Simulation summary

crystal  case  functional  remark  result
amorphous In-Zn oxide (In:Zn = 1:3)  O atom (bonded to 3 In and 1 Zn at 2.07 to 2.39 Å), defect-free, quenched sample 1  LAK on r2SCAN geometries  such values missed their lab check; a learned potential made the glass  oxygen-17 quadrupolar coupling C_Q -3.99 MHz
gas-phase ion-pair formation e⁻ + SbH2Me → SbHMe⁺ + H⁻ + e⁻  -  r2SCAN-D4//ωB97X-D3(BJ)  not checked against measurements  thermochemical threshold E_th(0 K) 10.22 eV